Computed values

Within HSE, interstitial C near the interface of SiO2 on the polar faces of 4H-SiC (model 3) (5.4 Å into the 4H-SiC from interface 2, the C face, (000-1), of 4H-SiC against SiO2, bonded to 1 C + 2 Si at charge +2, bonded to 4 Si at charge -2) (remark: one site in one model; the defect moves or rebonds away from this site; its depth differs with its charge; this method missed its lab check) is found to have an effective correlation energy U (charge -1) of 0.31 eV. Within HISS, V_Si near the SiO2/Si0.75Ge0.25(001) interface (Si0.75Ge0.25 strain-relaxed) (Si0.75Ge0.25 side of interface 1, d = 7.9 Å, NN = 1 Ge + 3 Si) (remark: one site in one model; the defect moves or rebonds away from this site; the same calculation in HSE06 missed its lab check) is found to have an effective correlation energy U (charge 0) of 0.30 eV and an effective correlation energy U (charge -1) of 0.47 eV. Within r²SCAN, a Si vacancy near the interface of SiO2 on Si(001) under 1.5% biaxial tension (2.1 Å into the Si from interface 1, at a site bonded to 4 Si) (remark: one site in one model; the defect moves or rebonds away from this site; includes a wider rearrangement of the stack; its rebonding leaves an atom further out short of a bond; the same calculation in HSE06 missed its lab check) is found to have an effective correlation energy U (charge 0) of 0.49 eV. Within HSE, O at an interstitial site in amorphous InGaZnO4 formed by cooling at 270 K/ps (at a site where it rests at charge 0 as a peroxide ion, with O bonded to Zn at 2.01 Å, Zn at 2.05 Å, In at 2.34 Å, and O bonded to Zn at 2.06 Å, Ga at 2.14 Å) (remark: a learned potential made the glass; not checked against measurements, and a related check on crystals missed; a single hole may be bound too weakly; one site in one model; includes a lasting rearrangement of the glass; a lower form of another sort isn't counted) is found to have an effective correlation energy U of -0.97 eV. Within TASK, Mg on Hf's site near the interface of monoclinic HfO2(001) on amorphous SiO2 (1.2 Å into the monoclinic HfO2 from interface 2, at a site bonded to 7 O) (remark: one site in one model; involves a charge at which the stack's own anions bond to each other; the same calculation in HSE06 missed its lab check) is found to have an effective correlation energy U (charge +1) of -0.31 eV, an effective correlation energy U (charge 0) of 0.08 eV and an effective correlation energy U (charge -1) of 0.60 eV. Within r²SCAN, an In vacancy in the interface region of HfO2 on In-terminated InAs(001) (3.5 Å into the InAs from interface 2, the lower cation-terminated (001) face of InAs against HfO2, at a site bonded to 4 As) (remark: one site in one model; a nearby site is lower; a lower state of another sort isn't counted; not converged with the cell's size; the same calculation in HSE06 missed its lab check) is found to have an effective correlation energy U (charge -2) of -0.31 eV. Within TASK, V_Ga near the Al2SiO5/(0001)-oriented GaN interface (in GaN, 6.1 Å from interface 1 (GaN (0001), Ga face, against Al2SiO5), 4 N neighbours) (remark: one site in one model; the defect moves or rebonds away from this site; a broken-symmetry spin state; the same calculation in HSE06 missed its lab check) is found to have an effective correlation energy U (charge +1) of -0.49 eV. Ga replacing As near the interface between an Al2O3 overlayer and cation-terminated In0.5Ga0.5As(001) (at 8.0 Å into In0.5Ga0.5As off interface 1, the cation-terminated In0.5Ga0.5As (001) upper face bordering Al2O3, with bonds to 2 Ga and 2 In) was studied in TASK (remark: one site in one model; the same calculation in HSE06 missed its lab check), where its effective correlation energy U (charge +1) equals 0.27 eV, its effective correlation energy U (charge 0) equals 0.65 eV and its effective correlation energy U (charge -1) equals 0.40 eV.